(0001) face of low quartz (α-SiO$_2$), terminated by geminal silanols at 9.7 per nm², C atom (bonded to 3 H and Al; one of 2 alike) of intact adsorbed AlMe2Cl, adsorbate coverage of 0.70 per nm² by r2SCAN+rVV10 => minimum bond distance r$_{min}$(C–H) 1.09 Å, longest C–H bond 1.10 Å, d(C–Al) 1.95 Å, vertical distance above the highest heavy atom of the adsorbate-free surface 2.7 Å